Simulation summary

[DFT (r2SCAN)] CeRu6B3 (P-6, no. 174) (remark: the magnetic order is undecided): net spin moment = 0.06 μB/atom